formula  space group  case  theory  energy above the competing phase assemblage in the local-density approximation [meV atom⁻¹]
SrNi5P2  Immm, no. 71  compare: mixture  LDA against the same mixture relaxed again  6